Computed values

* Ca2AuSb (space group Fm-3m): HSE06 hybrid DFT calculated smallest direct gap 0.357 eV
* Mg3Pt2Ag (space group No. 123): BEEF-vdW volume 17 Å³ per atom
* Sr2Bi2O7 (space group No. 74), uniaxially strained by -2.4% along [001], zero transverse strain: CHGNet 0.3.0 (machine-learned potential) (remark: without LO-TO splitting) highest zone-center phonon 602 cm⁻¹
* NbZnPt2 (space group No. 123): MS-B86bl formation energy -0.4 eV per atom
* B19 MoIr (space group No. 51), -3% uniaxial deformation along [001]: PBEsol+DMFT largest lasting moment of a d shell in the paramagnet 0.109 μB, largest instantaneous moment of a d shell 1.759 μB, mass enhancement of the quasiparticles 1.075
* LaLu2F3At6 (space group No. 8): HSE06+D3(BJ) (remark: doubtful) electron effective mass 0.42 electron masses
* Pt2S2SeTe (space group No. 6), applied [010]–[100] shear of +2.25%: HSE06+D3(BJ) density of states within about 0.2 eV of the Fermi level 0.116 states/eV per atom, energy relative to the unstrained cell 2.020 meV/atom, shear stress 1.518 GPa
* Ta4N3 (space group No. 139), +2.4% uniaxial deformation along [001]: PET-OMat-S (machine-learned potential) (remark: without LO-TO splitting) highest zone-center phonon 562 cm⁻¹
* RuSi (space group Pnma): OFR2 volume 13 Å³ per atom
* WSi3C4 (space group No. 38): HSE12s density of states within about 0.2 eV of the Fermi level 0.143 states/eV per atom, shear modulus (Hill average) 133.7 GPa, Young's modulus (Hill average) 337.1 GPa, Poisson's ratio (Hill average) 0.260, longitudinal speed of sound in a polycrystal 8.300 km/s, transverse speed of sound in a polycrystal 4.725 km/s
* Li2MgHgF6 (space group No. 146), +1% uniaxial deformation along [0001]: r2SCAN meta-GGA volume 11 Å³ per atom
* Na2CaCl4 (space group No. 65): WC volume 26 Å³ per atom